DFT results

Crystal, Symmetry, Theory, Net moment [μB per atom]
Ag2PbS2Se, "Cmc21, No. 36", HSE06+D3, 0.00